crystal & symmetry & method & height above the crystal of the lowest other structure that a search finds [meV per atom] \\
\hline
Ca3Rh2Bi3 & Cmcm, #63 & a search for other structures (r2SCAN+rVV10, from learned potentials' guesses) & -8 \\